Calculated properties

- cubic In2O3, complex of a hydrogen interstitial and zinc replacing indium, indium site having 6 oxygen neighbours, mean distance 2.19 Å, excess of spin-up over spin-down worth 1 μB at charge +1 and 0 μB at charge 0, charge 0 relaxed to a metastable form: HSE06 (remark: from an extrapolated curve; such barriers missed their lab check, and real ones can be far lower) electron capture barrier from Marcus theory (initial charge state +1) 0.34 eV
- α-quartz SiO2 (P3221), vacancy of Si next to interstitial H, net spin 1 μB at charge 0 and 0 μB at charge -1, in a metastable form at charge -1: DD-r2SCAN (remark: the carrier moves to other atoms on the way, and a lower barrier may exist; one vibration describes it poorly; such barriers missed their lab check, and real ones can be far lower) hole capture barrier from Marcus theory (initial charge state -1) 1.27 eV
- β-Ga2O3, lead replacing gallium, at the Ga site with 6 O neighbors (average distance 2.00 Å), spin moment 0 μB in the +1 charge state and 1 μB in the 0 charge state: HSE06 (remark: one charge is never the lowest (negative U); the host also self-traps holes; from an extrapolated curve; such barriers missed their lab check, and real ones can be far lower) hole capture barrier from Marcus theory (initial charge state 0) 1.10 eV
- sapphire (Al2O3), carbon replacing aluminum, N↑ − N↓ equivalent to 1 μB at q = +2 and 0 μB at q = +1: DD-r2SCAN (remark: such barriers missed their lab check, and real ones can be far lower) hole capture barrier from Marcus theory (initial charge state +1) 0.00 eV
- AlN, gold replacing aluminum, N↑ − N↓ equivalent to 1 μB at q = -1 and 0 μB at q = -2: DD-r2SCAN (remark: the carrier changes its orbital on the way; such barriers missed their lab check, and real ones can be far lower) electron capture barrier from Marcus theory (initial charge state -1) 2.49 eV, hole capture barrier from Marcus theory (initial charge state -2) 2.23 eV
- α-quartz GeO2 (P3121), S on O's site, net spin 0 μB at charge +2 and 1 μB at charge +1, in a metastable form at charge +2: r2SCAN (remark: the same atoms are lower as another defect; the carrier changes its orbital on the way; one vibration describes it poorly; from an extrapolated curve; such barriers missed their lab check, and real ones can be far lower) hole capture barrier from Marcus theory (initial charge state +1) 0.51 eV
- 4H-SiC, complex of a missing silicon atom and chlorine replacing carbon, hk configuration, C(h) and Si(k) sites, total magnetic moment 2 μ_B for q = +1 and 1 μ_B for q = 0: HSE06 (remark: the spin is unsure; the carrier changes its orbital on the way; such barriers missed their lab check, and real ones can be far lower) electron capture barrier from Marcus theory (initial charge state +1) 1.34 eV, E_b,p (classical, CC diagram, q = 0 before capture) 1.27 eV, hole capture barrier from Marcus theory (initial charge state 0) 1.04 eV
- monoclinic ZrO2 (P21/c), As on O's site, on the O site with 3 Zr neighbours at a mean 2.09 Å, net spin 1 μB at charge +2 and 0 μB at charge +1: HISS (remark: it has rearranged away from the named sites; one charge is never the lowest (negative U); other motions may carry the capture; the host also self-traps holes; such barriers missed their lab check, and real ones can be far lower) hole capture barrier from Marcus theory (initial charge state +1) 1.16 eV